DFT results

transition-state theory on rev-vdW-DF2//r²SCAN+rVV10 run on bare Ru(0001) surface, reaction Ru(tmm)(CO)3 → Ru(tmm)(CO)2* + CO* (Ru(tmm)(CO)3 = tricarbonyl(trimethylenemethane)ruthenium) at a full inhibitor layer of butyl(dimethylamino)dimethylsilane (bound by SiMe2(nBu)(NMe2) → SiC8H20N* + ½ H2; 1.9 per nm²), less one molecule per cell,, 1.57 nm² slab cell, gas phase at 10 Pa (remark: not checked against measurements; with estimated vibrations) finished: Arrhenius activation energy of the reaction from the adsorbed state (250 °C) = 0.18 eV, log10 of the rate constant of the reaction from the adsorbed state in s⁻¹ (250 °C) = 11.4, log10 of the reverse rate constant in s⁻¹ (250 °C) = 12.3, log10 of the forward rate per site in s⁻¹, ignoring the reverse reaction (250 °C) = 4.2